| formula | space group | theory | result |
|---|---|---|---|
| La2 N6 Th1 V2 | I4/mmm, #139 | r2SCAN | calculated density 7.73 g/cm³; energy above the convex hull of competing phases -32 meV atom⁻¹; E<sub>coh</sub> 6.32 eV atom⁻¹; density of states at the Fermi energy 0.38 per eV per atom |
| Bi1 Ir1 Mo3 O12 | P2<sub>1</sub>/c, #14 | r2SCAN | ΔE<sub>f</sub> -1.8 eV atom⁻¹ |